DFT results

Compound, Case, Functional, Remark, Dissociation energy D_0 [eV]
gas-phase dissociation TiCpMe2⁻ → TiCpMe + CH3⁻, -, ωB97M-V//ωB97X-D3(BJ), not checked against measurements, 3.07
gas-phase dissociation MoO2HCl⁺ (rearranged) → MoO2H⁺ (rearranged) + Cl, -, ωB97M-V//ωB97X-D3(BJ), "not checked against measurements; unsure, as CCSD(T) disagrees", 3.48
Cl⁻ + Ta(NH2) dissociation channel of isolated TaCl(NH2)⁻, -, ωB97M-V//ωB97X-D3(BJ), not checked against measurements; a ground state's spin is unsure, 2.30
gas-phase dissociation GeMe(SiH3)⁻ → Ge(SiH3)⁻ + CH3, -, ωB97M-V//ωB97X-D3(BJ), not checked against measurements, 2.34
gas-phase dissociation InBr3(PMe3)⁺ (in loosely held pieces) → InBr3⁺ + PMe3, -, ωB97M-V//ωB97X-D3(BJ), not checked against measurements, 2.85
gas-phase dissociation Mo(PhEt)2⁺ → Mo(PhEt)⁺ + PhEt, PhEt: ethylbenzene, ωB97M-V//ωB97X-D3(BJ), not checked against measurements, 4.17
gas-phase reaction Pd(PF3)2⁻ → Pd(PF3)⁻ + PF3, -, ωB97M-V//ωB97X-D3(BJ), not checked against measurements, 1.32
gas-phase dissociation ZrCp(NMe2)3⁺ → Zr(NMe2)3⁺ + Cp, -, ωB97M-V//ωB97X-D3(BJ), not checked against measurements, 2.69
gas-phase reaction AlFBr2⁻ → AlFBr⁻ + Br, -, ωB97M-V//ωB97X-D3(BJ), not checked against measurements, 3.10
gas-phase dissociation Al(NH3)⁻ (in loosely held pieces) → Al⁻ + NH3, -, ωB97M-V//ωB97X-D3(BJ), not checked against measurements, 0.18
F⁻ + TaH dissociation channel of isolated TaHF⁻, -, ωB97M-V//ωB97X-D3(BJ), "not checked against measurements; includes a large, rough spin-orbit shift; a ground state's spin is unsure", 4.10
gas-phase reaction SbBr2⁻ → SbBr⁻ + Br, -, ωB97M-V//ωB97X-D3(BJ), not checked against measurements; a ground state's spin is unsure, 2.93
Cl⁻ + MoOF dissociation channel of isolated MoOFCl⁻, -, ωB97M-V//ωB97X-D3(BJ), not checked against measurements, 2.75
loss of Cl⁺ from gas-phase WCl2Br⁺ leaving neutral WClBr, -, ωB97M-V//ωB97X-D3(BJ), not checked against measurements; a ground state's spin is unsure, 9.21
the gas-phase dissociation BiOCl⁻ → BiCl + O⁻, -, ωB97M-V//ωB97X-D3(BJ), not checked against measurements, 3.93
gas-phase dissociation SiCl2(NCMe)⁻ (in loosely held pieces) → SiCl(NCMe) + Cl⁻, NCMe: acetonitrile, ωB97M-V//ωB97X-D3(BJ), not checked against measurements, 1.76
the gas-phase dissociation Te(SiMe3)F⁺ → Te(SiMe3)⁺ + F, -, ωB97M-V//ωB97X-D3(BJ), not checked against measurements, 3.37
gas-phase dissociation Al(C5Me5)Me⁻ (rearranged) → Al(C5Me5) + CH3⁻, -, ωB97M-V//ωB97X-D3(BJ), not checked against measurements, 1.87
gas-phase dissociation YCl3(OMe2)⁻ → YCl3⁻ + Me2O, -, ωB97M-V//ωB97X-D3(BJ), not checked against measurements, 0.35
the gas-phase dissociation C2F5Cl⁻ (much stretched) → CF2Cl + CF3⁻, parent molecule: chloropentafluoroethane, ωB97M-V//ωB97X-D3(BJ), not checked against measurements, 2.79
gas-phase dissociation Nb(NtBu)(NEt2)2⁻ → Nb(NEt2)2 + NtBu⁻, -, ωB97M-V//ωB97X-D3(BJ), not checked against measurements, 5.56
gas-phase dissociation TeH(SiMe3)⁺ → Te(SiMe3)⁺ + H, -, ωB97M-V//ωB97X-D3(BJ), not checked against measurements, 2.73
gas-phase dissociation BMe(OMe)⁺ → B(OMe)⁺ + CH3, -, ωB97M-V//ωB97X-D3(BJ), not checked against measurements, 5.77
the gas-phase dissociation Ni(CO)2(CNMe)⁻ → Ni(CO)2⁻ + CNMe, CNMe: methyl isocyanide, ωB97M-V//ωB97X-D3(BJ), not checked against measurements; the double hybrid and the other functionals disagree, 1.37
gas-phase cleavage of the parent ion GeF(NH2)2⁺ into the fragment ion Ge(NH2)2⁺ and atomic F, -, ωB97M-V//ωB97X-D3(BJ), not checked against measurements, 4.81
loss of I⁺ from gas-phase SiFI3⁺ leaving neutral SiFI2, -, ωB97M-V//ωB97X-D3(BJ), not checked against measurements, 3.85
gas-phase reaction HfF2⁻ → HfF⁻ + F, -, ωB97M-V//ωB97X-D3(BJ), not checked against measurements, 7.51
gas-phase dissociation GeEtCl2⁻ → GeEtCl⁻ + Cl, -, ωB97M-V//ωB97X-D3(BJ), not checked against measurements, 4.50
gas-phase dissociation SiH3(OtBu)⁺ → SiH3 + OtBu⁺ (rearranged), -, ωB97M-V//ωB97X-D3(BJ), not checked against measurements, 1.10
gas-phase reaction WFCl4⁻ → WFCl3⁻ + Cl, -, ωB97M-V//ωB97X-D3(BJ), not checked against measurements, 4.03
gas-phase dissociation SiH(NsBu2)⁺ → SiH + NsBu2⁺ (rearranged), -, ωB97M-V//ωB97X-D3(BJ), not checked against measurements, 0.89
gas-phase cleavage of the parent ion TaCl3(OH)⁺ into the fragment ion TaCl2(OH)⁺ and atomic Cl, -, ωB97M-V//ωB97X-D3(BJ), not checked against measurements, 4.68